Calculated properties

Formula  Space group  Case  Functional  Remark  Quadrupole coupling eQVzz/h of ⁵⁵Mn [MHz]  Field-gradient asymmetry η
wurtzite GaN  P63mc  Mn on Ga's site next to a vacancy of Ga, charge 0, spin 5/2, about Cs symmetry, nucleus: Mn with 4 N at 1.72 to 1.98 Å, part of the defect and with the most spin  DFT-HSE06  not checked against measurements; may be spin-contaminated  76.4  0.55